DFT results

At the PBE0 level, a neutral O vacancy (4-fold site) in hexagonal InAlO3 (space group No. 194) (30-atom host supercell) shows a theoretical largest eigenvalue gap in the neighborhood of the Fermi level of 2.393 eV and a theoretical gap between the highest occupied and lowest unoccupied levels of 2.393 eV.

At the HSE06+D3(BJ) level, a Zr dopant on a Ti site in orthorhombic TiSnO4 (space group No. 65) (sublattice concentration 1/4) shows a theoretical largest eigenvalue gap in the neighborhood of the Fermi level of 3.536 eV and a theoretical gap between the highest occupied and lowest unoccupied levels of 3.536 eV.

According to PW91, a neutral Si-on-Ge antisite (site 3 of 3) in Ge3Si5 (space group R3m) (32-atom cell) has a theoretical largest eigenvalue gap in the neighborhood of the Fermi level of 0.615 eV and a theoretical gap between the highest occupied and lowest unoccupied levels of 0.615 eV.

According to DFT (PBEsol), a neutral N vacancy (site 3 of 3) in Al5GaN6 (space group P31m) (36-atom cell) has a theoretical largest eigenvalue gap in the neighborhood of the Fermi level of 2.639 eV and a theoretical gap between the highest occupied and lowest unoccupied levels of 0.109 eV.

According to PBE0, InSc3N4 (space group Pmm2) (under +2% of biaxial strain in the (001) plane ({10-10} on the underlying hexagonal axes)) has a theoretical largest eigenvalue gap in the neighborhood of the Fermi level of 2.947 eV and a theoretical gap between the highest occupied and lowest unoccupied levels of 2.947 eV.

At the DFT (PBEsol) level, a sheet of MgTiO3 shows a theoretical largest eigenvalue gap in the neighborhood of the Fermi level of 3.537 eV and a theoretical gap between the highest occupied and lowest unoccupied levels of 3.537 eV.

At the DFT (LDA) level, a neutral P interstitial in Ga2AlNP2 (space group Imm2) (30-atom cell) (remark: doubtful: the moment doesn't fit the electron count, so bands are partly filled on this k-mesh) shows a theoretical largest eigenvalue gap in the neighborhood of the Fermi level of 0.394 eV and a theoretical gap between the highest occupied and lowest unoccupied levels of 0.000 eV.

At the DFT (PBEsol) level, a W dopant on a Mo site in wolframite-type MnMoO4 (space group No. 13) (sublattice concentration 1/4) shows a theoretical largest eigenvalue gap in the neighborhood of the Fermi level of 0.498 eV and a theoretical gap between the highest occupied and lowest unoccupied levels of 0.411 eV.